At the r²SCAN level, the O-O pair (interstitial O) in Rh (Fm-3m) (108-site supercell, 3.21 Å apart, sharing no host neighbours, each O beside 4 Rh) shows an excess relaxation volume of the pair over the two separated defects combined of -0.1 Å3, a largest shift in position of any host atom of 0.28 Å, a net Bader charge of oxygen of -0.86 e and a minimum O-Rh distance of 1.91 Å. At the r2SCAN + a Boltzmann size-effect model level, β-ZrSi (Cmcm) ((111) top surface, current in that plane and perpendicular to [1-10], single crystal with fully diffuse surfaces) (remark: not checked against measurements; its bulk resistivity comes from a calculation that missed its lab check) shows a resistivity of a 5 nm wide square wire at 295 K of 49.7 uOhm cm, a resistivity of a 10 nm wide square wire at 295 K of 31.3 uOhm cm and a resistivity of a 20 nm wide square wire at 295 K of 21.8 uOhm cm. According to ωB97M-V/SMD//B3LYP-D4 with 12 explicit outer waters, [Ga(H2O)6]³⁺ + C2H3N3 ⇌ [Ga(C2H3N3)(H2O)5]³⁺ + H2O in water (ligand, in any protonation state: 1,2,3-triazole) (remark: this method missed its lab check; the method's mean absolute error on like measurements is 1.8 log units) has a log K for binding at 25 °C of -0.9 and a standard molar Gibbs energy of reaction at 25 °C of 5.4 kJ mol⁻¹. According to LAK with a full core hole on r2SCAN geometries, an O atom (neighbours Ga at 1.87 Å (which has 4 O), Ga at 1.91 Å (4 O), Zn at 2.04 Å (4 O)) in In-Ga-Zn oxide (amorphous, 1:3:2 metal atomic ratio) (defect-free, quenched sample 2, 1 eV broadening, energy scale calibrated to ZnO's measured peak) (remark: not checked against measurements; a learned potential made the glass) has a σ_peak (O K-edge absorption, 1st of 3 peaks) of 1.47 Mb, a σ_abs at O K-edge peak 2 of 3 of 0.89 Mb and an oxygen K-edge X-ray absorption cross section at peak 3 of 3 of 0.41 Mb. According to ωB97M-V//PBE0-D3(BJ), the gas-phase reaction TeH(NEt2) → TeH(NHEt) + C2H4 (remark: not checked against measurements) has a ΔrH(298 K) of 76.5 kJ mol⁻¹, a Gibbs free energy change of the reaction at 298 K and 1 bar of 27 kJ mol⁻¹, a Gibbs free energy change of the reaction at 500 K and 1 bar of -7 kJ mol⁻¹ and a Gibbs free energy change of the reaction at 700 K and 1 bar of -40 kJ mol⁻¹. According to CCSD(T)//PBE0-D3(BJ), the gas-phase reaction HfCl4(OMe2) → HfCl4 + Me2O (remark: not checked against measurements) has a bond dissociation enthalpy at 298 K of 76.0 kJ mol⁻¹. According to RPBE//r2SCAN+rVV10, the reaction H* + H* → H2(g) (recombinative desorption) at neighbouring atoms of two dimers in one row (Si-H and Si-H) on H-passivated Si(001)-(2×1) with −3.0% biaxial in-plane strain (2.22 nm² cell) (remark: r2SCAN+rVV10 missed its lab check on barriers) has an energy barrier of 2.15 eV, an Ea,rev (from adsorbed products) of 0.00 eV and an overall barrier height, largest energy difference between any state and a later, higher one, counting desorption of 2.15 eV. According to HSE06-D3(BJ)//r2SCAN+rVV10, the reaction O-[C6H11]* + Ru(EtCp)2 → O-Ru(EtCp)* + [C6H11]EtCp (Ru(EtCp)2 = bis(ethylcyclopentadienyl)ruthenium) at a full inhibitor layer of 3-hexyne (bound by hexyne + H* → C6H11*; 2.5 per nm²), less one molecule per cell, on amorphous HfO2 with 6.7×10¹⁴ OH/cm² (1.19 nm² cell) (remark: not checked against measurements; one patch of a glass that a learned potential made) has a transition-state energy referenced to the reactants at infinite separation of 2.72 eV, an energy change of reaction from isolated reactants to adsorbed products of 1.81 eV and a ΔE_rxn (separated reactants → separated products) of 2.84 eV. According to PBEsol (partly with r2SCAN force constants) + T-matrix and Boltzmann transport, Mo replacing Al (Mo_Al) in wurtzite aluminum nitride (P6_3mc) (charge +3, no free-carrier scattering, 1e20 defects/cm³, averaged over directions) (remark: the same calculation in r2SCAN missed its lab check on dopants that give free carriers; the defect's scattering is probably a little low; from a small supercell, whose images affect the defect strongly) has a lattice thermal conductivity at 300 K with defect scattering from force-constant changes only of 180 W/mK. According to r2SCAN+rVV10, an O atom (in a molecule with no bond to the surface; bonded to C; accepting 2 H bonds from O) of intact adsorbed acetylacetone (enol) on hydroxylated α-Al2O3(0001) (15.3 bridging OH/nm²) (coverage 0.73 per nm²) has a r(O-C) of 1.26 Å, a shortest d(H···A) of the accepted O–H···A hydrogen bonds of 1.50 Å and a vertical offset Δz from the highest non-H atom of the pre-adsorption surface of 2.7 Å. At the r2SCAN on HSE06 geometries level, a F–Ge defect pair (F_i–Ge_In) in bixbyite indium oxide (charge +1, spin 1/2, on the In site with 6 O at a mean 2.18 Å, about C1 symmetry, nucleus: In with 6 O at 2.10 to 2.37 Å, 2.37 Å from the atom with the most spin) (remark: a lower, rearranged state exists; the isotropic part lacks core polarization) shows a Fermi contact hyperfine parameter a of ¹¹⁵In of -38.2 MHz and a ¹¹⁵In dipolar hyperfine coupling T (A∥ = A_iso + 2T) of -1.61 MHz. At the DD-r2SCAN level, Au on Zr's site in monoclinic ZrO2 (P21/c) (in its lowest form at each charge) (remark: not checked against measurements) shows a minimum principal component of the elastic dipole tensor, charge state -1, Fermi level at the valence band maximum (positive for expansion) of 0.3 eV, an elastic dipole tensor, middle principal component, q = -1, EF at VBM, positive if the defect expands the lattice of 5.1 eV and a largest principal value of the elastic dipole tensor in charge state -1 with the Fermi level at the VBM (positive for lattice expansion) of 11.5 eV. According to HSE, Sn replacing Y (Sn_Y) in cubic yttrium oxide (Ia-3) (in its lowest form at each charge) (remark: not checked against measurements) has a minimum principal component of the elastic dipole tensor, charge state +1, Fermi level at the valence band maximum (positive for expansion) of -8.3 eV, an elastic dipole tensor, middle principal component, q = +1, EF at VBM, positive if the defect expands the lattice of -8.3 eV and a largest principal value of the elastic dipole tensor in charge state +1 with the Fermi level at the VBM (positive for lattice expansion) of -5.9 eV. At the HSE06 on r2SCAN geometries level, an O atom (bonded to 1 In, 1 Ga and 2 Zn; 3.16 Å from the defect) at an O vacancy holding one H (charge -1; as H on metal; the missing O was bonded to 2 In, 1 Ga and 1 Zn; nearest metals Ga at 1.9 Å, Zn at 1.9 Å, In at 2.1 Å, In at 2.3 Å and In at 3.7 Å) in In-Ga-Zn oxide (amorphous, 3:1:2 metal atomic ratio) (remark: such values missed their lab check; a learned potential made the glass; metals trap two of the electrons, and in HSE06 such forms are almost never as stable as charge +1; the sign means little, as η is near 1) shows a ¹⁷O QCC (C_Q) of 3.19 MHz. According to r2SCAN with HSE06 band edges, Al replacing Ti (Al_Ti) in rutile titanium dioxide (P4_2/mnm) (remark: a further charge may be stable; this method missed its lab check) has a stable dopant charge state q (the only one) of -1 e. According to RPBE//rev-vdW-DF2, CH3NCH2 adsorbed on C49 TiSi2(021) with Si termination (a < c < b setting) (remark: the same calculation in rev-vdW-DF2 missed its lab check on binding energies) has a Gibbs free energy change on adsorption (harmonic) at 200 °C and 10 Pa of 0.69 eV, a Gibbs free energy change on adsorption (harmonic) at 300 °C and 10 Pa of 0.97 eV and a Gibbs free energy change on adsorption (harmonic) at 400 °C and 10 Pa of 1.24 eV. According to scalar-relativistic CCSD(T), an isolated system of one neutral tellurium atom and one neutral osmium atom (lowest electronic state found, classical scattering by the repulsive part of the potential, by centre-of-mass energy) (remark: not checked against measurements) has a MTCS at 100 eV of 5.70 Å² and a MTCS at 300 eV of 3.76 Å². According to LAK on r2SCAN geometries, a Ga atom (neighbours O at 1.85, 1.86, 1.87 and 1.96 Å; nearest metal Ga at 3.03 Å; 2.27 Å from the defect) at an O vacancy (charge +1; the missing O was bonded to 3 Ga; nearest metals Ga at 1.7 Å, Ga at 2.3 Å, Ga at 3.1 Å, Ga at 3.3 Å and Ga at 3.6 Å) in a-Ga2O3 (remark: not checked against measurements; a learned potential made the glass; the isotropic part lacks core polarization; this form is never the stable one in HSE06) has an isotropic hyperfine parameter for ⁶⁹Ga of -34.0 MHz, a principal ⁶⁹Ga hyperfine coupling constant of smallest magnitude of -23.7 MHz, a ⁶⁹Ga hyperfine coupling Ayy (intermediate-magnitude principal value) of -38.3 MHz and a gallium-69 principal hyperfine parameter A of largest magnitude of -39.9 MHz. At the r²SCAN level, Cl substituting for Pd in an off-center position in intermetallic PdAl (P2_13) (remark: not checked against measurements) shows a formation energy above that of the most favorable Cl site, at the Pd-rich extreme where the formation energy of a native defect falls to zero of 1.85 eV, a formation energy above that of the most favorable Cl site, at the Al-rich extreme where the formation energy of a native defect falls to zero of 0.00 eV and a defect formation energy relative to the lowest-energy Cl site, with chemical potentials halfway between their extremes of 0.27 eV. According to ωB97X-D3(BJ), gaseous SnO(OH)2 (name: dihydroxooxotin) has a zero-point energy EZP of 0.800 eV, a lowest harmonic frequency of 156 cm^-1 and a maximum harmonic vibrational wavenumber of 3879 cm^-1. According to RPBE//rev-vdW-DF2, the surface reaction CO(ads) → C(ads) + O(ads) on Ru(0001) with CO preadsorbed at a coverage of 5.9 nm⁻² (1.02 nm² cell) has a forward activation barrier from the adsorbed reactant of 2.43 eV, a reverse activation barrier from the separately adsorbed products of 2.07 eV and a transition-state destabilization relative to the clean surface, both energies referenced to the gas (positive = less stable) of 0.28 eV. According to a collision-limit estimate on ωB97M-V//PBE0-D3(BJ), the gas-phase reaction GeH3(SH) → GeH3 + SH (remark: not checked against measurements) has a log10 of an upper bound on the high-pressure rate constant in s⁻¹ at 200 °C of -18.4, a log10 of an upper bound on the high-pressure rate constant in s⁻¹ at 300 °C of -12.2 and a log10 of an upper bound on the high-pressure rate constant in s⁻¹ at 400 °C of -7.9. According to LC-ωPBE-D3(BJ)/SMD//B3LYP-D4, hydrolytic cleavage of the germanium–oxygen bond of the GeO2 model compound Ge(OH)F2-OGe(OH)3 by H2O in an aqueous medium (3 further explicit waters, in pure water, associative path) (remark: this method missed its lab check) has a ΔG(separated reactants → adduct Int4) at 25 °C of 10.6 kJ mol⁻¹, a free energy of TS5 (Ge-O bond breaking) at 25 °C with respect to the separated reactants of 11.2 kJ mol⁻¹ and a ΔG of the product complex vs. separated reactants (25 °C) of -3.7 kJ mol⁻¹. At the r2SCAN+rVV10 level, trimethylaluminium adsorbed on a full inhibitor layer of butanethiol (bound by BuSH → C4H9S* + ½ H2; 6.1 per nm²) on clean copper (111) surface (1.48 nm² cell) shows a shortest Al–H distance between the molecule and an inhibitor (Al in the molecule, H in the inhibitor) of 3.22 Å, a precursor Al height above the top non-hydrogen atom of the undisturbed layer of 3.1 Å and an adsorbate net charge from Bader analysis of 0.00 e.